Simulation summary

## gadolinium copper silver oxide (Gd₃Cu₂AgO₆) (C2/m)
DFT-PBEsol results
enthalpy of formation: -2.30 eV atom⁻¹

## BePbSSe (R3m)
DFT (LDA) results
remark: doubtful: it includes the strain energy of another functional's geometry
enthalpy of formation: -0.48 eV atom⁻¹

## KSrBi (F-43m)
vdW-DF2 results
compression modulus: 18 GPa

## ordered CsNa₀.₅Li₀.₅Se (P4̄m2)
DFT-PBEsol results
ε(0): 10.6

## W3Ta (P4/mmm)
DFT-PBEsol results
elastic Debye temperature θ_D: 349.1 K

## tantalum titanium boride (TaTiB₄) (P6/mmm)
DFT-HSE06 results
calculated band gap E_g: 0.00 eV

## intermetallic Ta₃WCo₂ (Fmm2)
DFT-PBEsol results
near-Fermi-level density of states (DOS, window half-width ≈ 0.2 eV): 0.866 states/eV per atom
G_H: 98.85 GPa
VRH Young's modulus: 263.1 GPa
Hill-averaged Poisson ratio: 0.331
longitudinal acoustic velocity (polycrystalline average): 4.966 km s⁻¹
isotropic aggregate V_S: 2.495 km s⁻¹

## TaCoRh (C2/m), -1.5% biaxial strain in the (001) plane
DFT-HSE06 results
near-Fermi-level density of states (DOS, window half-width ≈ 0.2 eV): 0.403 states/eV per atom
strain energy: 9.619 meV per atom
mean biaxial stress (tension positive): -7.622 GPa